crystal & space group & system & theory & result \\
\hline
α-ZrSi & Pnma, #62 & spin-orbit: if heavy & r²SCAN & ρ$_{ph}$(300 K) along the most conductive axis 19.03 μΩ·cm; maximum-to-minimum directional resistivity ratio 1.07; electrical resistivity due to phonon scattering at 77 K in the Ziman approximation, using r2SCAN with any correction for spin-orbit interaction 1.94 μΩ·cm; phonon-limited TCR at 300 K (r2SCAN, including any SOC correction) 0.402 % per K; r2SCAN Drude scattering time τ of electrons at 300 K, including any SOC correction 30.6 fs; Drude plasma energy at the r2SCAN level, with any correction for the spin-orbit interaction 2.85 eV \\
MgRhAl$_{4}$ & Pmma, #51 & spin-orbit: if heavy & r²SCAN & ρ$_{ph}$(300 K) along the most conductive axis 10.54 μΩ·cm; maximum-to-minimum directional resistivity ratio 2.42; electrical resistivity due to phonon scattering at 77 K in the Ziman approximation, using r2SCAN with any correction for spin-orbit interaction 2.14 μΩ·cm; phonon-limited TCR at 300 K (r2SCAN, including any SOC correction) 0.381 % per K; r2SCAN Drude scattering time τ of electrons at 300 K, including any SOC correction 14.5 fs; Drude plasma energy at the r2SCAN level, with any correction for the spin-orbit interaction 4.49 eV \\
CoNi$_{6}$Zn & Fm$\bar{3}$m, #225 & - & GGA-PBEsol & ρ$_{ph}$(300 K) along the most conductive axis 3.77 μΩ·cm; average current spin polarisation with electron–phonon scattering alone 79 %; absolute value of the average spin polarisation of the phonon-limited current 79 %; maximum spin polarization of the phonon-limited current over all directions 79 % \\
Ca$_{2}$LaN$_{2}$ & R$\bar{3}$m, #166 & - & r²SCAN & ρ$_{ph}$(300 K) along the most conductive axis 10.83 μΩ·cm \\
CaCu$_{5}$ & P6/mmm, #191 & - & GGA-PBEsol & ρ$_{ph}$(300 K) along the most conductive axis 3.85 μΩ·cm; maximum-to-minimum directional resistivity ratio 1.71; phonon-limited electrical resistivity at 77 K from the Ziman formula 0.86 μΩ·cm; temperature coefficient of the phonon-limited resistivity at 300 K 0.360 % per K; Drude scattering time τ at 300 K 21.5 fs; DFT-PBEsol intraband plasma frequency 6.54 eV \\
NiGa & P6/mmm, #191 & spin-orbit: if heavy & r²SCAN & ρ$_{ph}$(300 K) along the most conductive axis 2.84 μΩ·cm; maximum-to-minimum directional resistivity ratio 8.93; electrical resistivity due to phonon scattering at 77 K in the Ziman approximation, using r2SCAN with any correction for spin-orbit interaction 0.98 μΩ·cm; phonon-limited TCR at 300 K (r2SCAN, including any SOC correction) 0.369 % per K; r2SCAN Drude scattering time τ of electrons at 300 K, including any SOC correction 22.3 fs; Drude plasma energy at the r2SCAN level, with any correction for the spin-orbit interaction 5.61 eV \\
TiSiS & P4/nmm, #129 & spin-orbit: if heavy & r²SCAN & ρ$_{ph}$(300 K) along the most conductive axis 20.62 μΩ·cm; maximum-to-minimum directional resistivity ratio 6.90; electrical resistivity due to phonon scattering at 77 K in the Ziman approximation, using r2SCAN with any correction for spin-orbit interaction 1.77 μΩ·cm; phonon-limited TCR at 300 K (r2SCAN, including any SOC correction) 0.424 % per K; r2SCAN Drude scattering time τ of electrons at 300 K, including any SOC correction 32.7 fs; Drude plasma energy at the r2SCAN level, with any correction for the spin-orbit interaction 2.28 eV \\
Cr$_{2}$SiB$_{2}$ & Cmmm, #65 & - & GGA-PBEsol & ρ$_{ph}$(300 K) along the most conductive axis 8.70 μΩ·cm; maximum-to-minimum directional resistivity ratio 3.16; phonon-limited electrical resistivity at 77 K from the Ziman formula 0.71 μΩ·cm; temperature coefficient of the phonon-limited resistivity at 300 K 0.476 % per K; Drude scattering time τ at 300 K 31.0 fs; DFT-PBEsol intraband plasma frequency 3.22 eV \\
Ti$_{3}$B$_{4}$N & R$\bar{3}$m, #166 & spin-orbit: if heavy & r²SCAN & ρ$_{ph}$(300 K) along the most conductive axis 17.79 μΩ·cm; maximum-to-minimum directional resistivity ratio 1.37; electrical resistivity due to phonon scattering at 77 K in the Ziman approximation, using r2SCAN with any correction for spin-orbit interaction 1.06 μΩ·cm; phonon-limited TCR at 300 K (r2SCAN, including any SOC correction) 0.483 % per K; r2SCAN Drude scattering time τ of electrons at 300 K, including any SOC correction 10.1 fs; Drude plasma energy at the r2SCAN level, with any correction for the spin-orbit interaction 4.73 eV \\
SnBi$_{3}$Sb$_{6}$ & R3m, #160 & - & GGA-PBEsol & ρ$_{ph}$(300 K) along the most conductive axis 23.49 μΩ·cm; maximum-to-minimum directional resistivity ratio 1.76; phonon-limited electrical resistivity at 77 K from the Ziman formula 5.89 μΩ·cm; temperature coefficient of the phonon-limited resistivity at 300 K 0.343 % per K; Drude scattering time τ at 300 K 10.5 fs; DFT-PBEsol intraband plasma frequency 4.11 eV \\
Na$_{2}$Ca$_{2}$N & P$\bar{3}$m1, #164 & spin-orbit: if heavy & r²SCAN & ρ$_{ph}$(300 K) along the most conductive axis 4.33 μΩ·cm; maximum-to-minimum directional resistivity ratio 354.64; electrical resistivity due to phonon scattering at 77 K in the Ziman approximation, using r2SCAN with any correction for spin-orbit interaction 1.06 μΩ·cm; phonon-limited TCR at 300 K (r2SCAN, including any SOC correction) 0.368 % per K; r2SCAN Drude scattering time τ of electrons at 300 K, including any SOC correction 45.9 fs; Drude plasma energy at the r2SCAN level, with any correction for the spin-orbit interaction 4.05 eV \\
Y$_{5}$In$_{2}$O$_{2}$ & Imma, #74 & - & r²SCAN & ρ$_{ph}$(300 K) along the most conductive axis 71.19 μΩ·cm \\
Ti$_{3}$Ag$_{7}$C$_{2}$ & P$\bar{3}$m1, #164 & - & r²SCAN & ρ$_{ph}$(300 K) along the most conductive axis 6.81 μΩ·cm; maximum-to-minimum directional resistivity ratio 4.21; phonon-limited resistivity at 77 K from the Ziman formula (r2SCAN) 1.39 μΩ·cm; r2SCAN relative temperature coefficient of the electron-phonon resistivity, d(ln ρ)/dT, at 300 K 0.395 % per K; Drude relaxation time at 300 K (r2SCAN) 26.2 fs; ħω_p (r²SCAN) 4.52 eV \\
Sc$_{2}$ZnC & P4/nmm, #129 & spin-orbit: if heavy & r²SCAN & ρ$_{ph}$(300 K) along the most conductive axis 26.11 μΩ·cm; maximum-to-minimum directional resistivity ratio 32.25; electrical resistivity due to phonon scattering at 77 K in the Ziman approximation, using r2SCAN with any correction for spin-orbit interaction 5.71 μΩ·cm; phonon-limited TCR at 300 K (r2SCAN, including any SOC correction) 0.384 % per K; r2SCAN Drude scattering time τ of electrons at 300 K, including any SOC correction 22.6 fs; Drude plasma energy at the r2SCAN level, with any correction for the spin-orbit interaction 2.37 eV \\
L10 PdZn & - & - & GGA-PBEsol & ρ$_{ph}$(300 K) along the most conductive axis 2.49 μΩ·cm; maximum-to-minimum directional resistivity ratio 1.89; phonon-limited electrical resistivity at 77 K from the Ziman formula 0.66 μΩ·cm; temperature coefficient of the phonon-limited resistivity at 300 K 0.352 % per K; Drude scattering time τ at 300 K 25.3 fs; DFT-PBEsol intraband plasma frequency 7.30 eV \\
Rh$_{2}$InP & Pmmn, #59 & - & GGA-PBEsol & ρ$_{ph}$(300 K) along the most conductive axis 11.25 μΩ·cm; maximum-to-minimum directional resistivity ratio 2.28; phonon-limited electrical resistivity at 77 K from the Ziman formula 2.90 μΩ·cm; temperature coefficient of the phonon-limited resistivity at 300 K 0.354 % per K; Drude scattering time τ at 300 K 12.1 fs; DFT-PBEsol intraband plasma frequency 5.22 eV \\